Computed values

Within PBEsol on HSE06 geometries, an aluminum–nitrogen defect pair (Al_{Hf}–N_{O}) in m-hafnium(IV) oxide (charge +1, spin 1/2, on the O site with 3 Hf at a mean 2.08 Å, about C1 symmetry, nucleus: Hf with 6 O at 2.06 to 2.24 Å and 1 N at 2.14 Å, 2.14 Å from the atom with the most spin) (remark: this charge is never the stable one; the isotropic part lacks core polarization) is found to have an A_iso(¹⁷⁷Hf) of -11.0 MHz and a ¹⁷⁷Hf dipolar HFC A_dip (A∥ = A_iso + 2A_dip) of -0.59 MHz.